{"formula": "orthorhombic Ir3RuO8", "sg": "Immm, No. 71", "xc": "r2SCAN", "isotropic aggregate VS [km/s]": 3.211, "Debye characteristic temperature from elastic data [K]": 489.0}
{"formula": "La2Sc4As2S", "sg": "Cm", "xc": "r2SCAN", "isotropic aggregate VS [km/s]": 2.573, "Debye characteristic temperature from elastic data [K]": 294.5}
{"formula": "ScCuSeS", "sg": "Cm", "xc": "MACE-MPA-0 (machine-learned potential)", "isotropic aggregate VS [km/s]": 2.642, "Debye characteristic temperature from elastic data [K]": 325.4}
{"formula": "Al5PAsSb3", "sg": "R3m", "xc": "PBEsol", "isotropic aggregate VS [km/s]": 2.909, "Debye characteristic temperature from elastic data [K]": 325.3}
{"formula": "tetragonal ordered GaP0.2As0.8", "sg": "I-4m2, No. 119", "xc": "PBEsol", "isotropic aggregate VS [km/s]": 2.972, "Debye characteristic temperature from elastic data [K]": 349.6}
{"formula": "rhombohedral ZrTi3V6Ir2", "sg": "R3m, No. 160", "xc": "r2SCAN", "isotropic aggregate VS [km/s]": 3.104, "Debye characteristic temperature from elastic data [K]": 417.0}
{"formula": "orthorhombic Ru5Ni5IrCo", "sg": "Imm2, No. 44", "xc": "PET-OMat-S (machine-learned potential)", "isotropic aggregate VS [km/s]": 3.036, "Debye characteristic temperature from elastic data [K]": 436.0}
{"formula": "cubic Nb12BiSb3", "sg": "Fm-3, No. 202", "xc": "PET-MAD-S 1.6 (machine-learned potential)", "isotropic aggregate VS [km/s]": 2.964, "Debye characteristic temperature from elastic data [K]": 370.0}
{"formula": "cubic Sr4Ag3AuBi4", "sg": "P-43m, No. 215", "xc": "PBEsol", "isotropic aggregate VS [km/s]": 1.616, "Debye characteristic temperature from elastic data [K]": 174.2}
{"formula": "monoclinic ordered Al0.25In0.75S", "sg": "Pm, No. 6", "xc": "PBEsol", "isotropic aggregate VS [km/s]": 2.135, "Debye characteristic temperature from elastic data [K]": 249.9}
{"formula": "monoclinic MgLu2TiO6", "sg": "P21/c, No. 14", "xc": "PBEsol", "isotropic aggregate VS [km/s]": 3.434, "Debye characteristic temperature from elastic data [K]": 514.2}
{"formula": "tetragonal Y2Pd12BiSb", "sg": "I4/mmm, No. 139", "xc": "PET-OMAD-S (machine-learned potential)", "isotropic aggregate VS [km/s]": 2.255, "Debye characteristic temperature from elastic data [K]": 295.9}